Calculated properties

TaV2Al (Fm-3m)
functional: DFT-r2SCAN
calculated density: 8.32 g/cm^3
ΔE vs. competing phases: -52 meV/atom
cohesive energy of the solid: 5.54 eV/atom

Al₅Mg₆Na₅S₂₀Zn₄ (I4̄)
functional: DFT-r2SCAN
calculated density: 2.45 g/cm^3
ΔE vs. competing phases: 39 meV/atom
cohesive energy of the solid: 3.83 eV/atom